Calculated properties

1. Ta$_3$W$_6$NbNi$_2$ [Immm, orthorhombic]: r2SCAN N(E) within ~0.4 eV of E$_F$ 0.790 states/eV per atom
2. PdCd$_3$ [Fmmm, orthorhombic]: TM N(E) within ~0.4 eV of E$_F$ 0.298 states/eV per atom
3. Pt$_3$Al [R$\bar{3}$m, rhombohedral]: mBEEF N(E) within ~0.4 eV of E$_F$ 0.509 states/eV per atom
4. Ta$_6$SeS [Pm$\bar{3}$, cubic]: r2SCAN+SOC N(E) within ~0.4 eV of E$_F$ 0.435 states/eV per atom
5. WC-type tungsten mononitride: r2SCAN N(E) within ~0.4 eV of E$_F$ 0.511 states/eV per atom, VRH shear modulus G 177.9 GPa, Hill Young's modulus E$_H$ 464.9 GPa, single-crystal elastic constant C11 681.7 GPa, single-crystal elastic constant C12 201.3 GPa, single-crystal elastic constant C13 281.3 GPa [expt.: WN (phase not stated): Young's modulus = 390 GPa (single crystal)]
6. L10 MnPd [P4/mmm], +1% biaxial strain in the (001) plane: r2SCAN+SOC N(E) within ~0.4 eV of E$_F$ 0.322 states/eV per atom, max. atomic spin moment m$_s$ 4.147 μB, maximum absolute m$_{orb}$ over all atomic sites 0.005 μB [expt.: unstrained MnPd (CuAuI type, P4/mmm): ordered moment = 4.4 μB (for Mn, 298 K, neutron diffraction)]
7. tantalum monoxide [Fm$\bar{3}$m, cubic]: r2SCAN N(E) within ~0.4 eV of E$_F$ 0.620 states/eV per atom
8. monoclinic SrCaY2Au4Zn4 [#12], +2.4% biaxial strain in the (001) plane, other dimensions held: PBEsol (remark: doubtful: the average over energy may be far from the value at the Fermi level itself, and can even change the other way) N(E) within ~0.4 eV of E$_F$ 0.635 states/eV per atom
9. Sn$_5$GeSi$_2$C$_2$ [Cm, monoclinic]: LAK N(E) within ~0.4 eV of E$_F$ 0.059 states/eV per atom
10. VCl3 [R-3c]: AM05 N(E) within ~0.4 eV of E$_F$ 0.649 states/eV per atom, degree of spin polarisation around E$_F$ 99.97 %, max. atomic spin moment m$_s$ 1.752 μB
11. Ga$_2$NAs [Pmc2$_1$, orthorhombic]: GAM N(E) within ~0.4 eV of E$_F$ 0.058 states/eV per atom
12. BaSr$_3$Au$_4$Sn$_2$ [C2, monoclinic]: LDA N(E) within ~0.4 eV of E$_F$ 0.386 states/eV per atom